DFT results

formula & case & functional & remark & quadrupole coupling eQVzz/h of ¹⁷O [MHz] & net spin on the atom (in its Voronoi cell) [electrons] \\
\hline
ferroelectric orthorhombic hafnium(IV) oxide & La atom occupying a Hf lattice site (La$_{\mathrm{Hf}}$), charge 0, spin 1/2, about C1 symmetry, nucleus: O with 1 O at 2.08 Å, 2 Hf at 2.09 to 2.10 Å and 1 La at 2.32 Å, with the most spin & r²SCAN on HSE06 geometries & a lower, rearranged state exists; the electron may be partly the host's own & -8.00 & 0.487 \\